* yttrium aluminum nitride (YAl3N4) in P63mc, #186: r²SCAN ρ 3.86 g/cm^3, decomposition energy ΔEd (compound minus competing phases) 178 meV/atom, cohesive energy 5.79 eV/atom
* kesterite Ag2ZnSiSe4: r²SCAN ρ 5.38 g/cm^3, decomposition energy ΔEd (compound minus competing phases) 5 meV/atom, cohesive energy 3.22 eV/atom
* MgCd2GeTe2Se2 in P3m1, #156: r2SCAN+rVV10 ρ 5.28 g/cm^3, decomposition energy ΔEd (compound minus competing phases) 39 meV/atom, cohesive energy 3.03 eV/atom
* KNaMg2H2F4 in P4/mmm, #123: r2SCAN+rVV10 ρ 2.62 g/cm^3, decomposition energy ΔEd (compound minus competing phases) 39 meV/atom, cohesive energy 3.86 eV/atom
* calcium silver iodide (Ca2AgI5) in C2/m, #12: r²SCAN ρ 4.21 g/cm^3, decomposition energy ΔEd (compound minus competing phases) 13 meV/atom, cohesive energy 3.13 eV/atom
* zinc manganese oxide (Zn3Mn5O8) in P-4, #81: r2SCAN+U ρ 4.89 g/cm^3, decomposition energy ΔEd (compound minus competing phases) 16 meV/atom
* titanium vanadium carbide (TiV5C6) in C2/m, #12: r²SCAN ρ 5.71 g/cm^3, decomposition energy ΔEd (compound minus competing phases) 60 meV/atom, cohesive energy 6.75 eV/atom, density of states at the Fermi level 0.51 per eV per atom
* CsTl3Sn4TeS5 in P21, #4: r2SCAN+rVV10 ρ 5.82 g/cm^3, decomposition energy ΔEd (compound minus competing phases) 47 meV/atom, cohesive energy 3.38 eV/atom
* Ti4SnTe in I4mm: r2SCAN+rVV10 ρ 6.37 g/cm^3, decomposition energy ΔEd (compound minus competing phases) 55 meV/atom, cohesive energy 4.71 eV/atom, density of states at the Fermi level 0.57 per eV per atom
* PF3 in Cm: r2SCAN+rVV10 ρ 2.31 g/cm^3, decomposition energy ΔEd (compound minus competing phases) 32 meV/atom, cohesive energy 4.04 eV/atom
* magnesium mercury arsenide (MgHg3As16) in P1, #1: r²SCAN ρ 6.02 g/cm^3, cohesive energy 2.49 eV/atom
* molybdenum aluminum silicide (Mo3Al2Si4) in C222, #21: r²SCAN ρ 6.03 g/cm^3, decomposition energy ΔEd (compound minus competing phases) 5 meV/atom, cohesive energy 5.18 eV/atom, density of states at the Fermi level 0.46 per eV per atom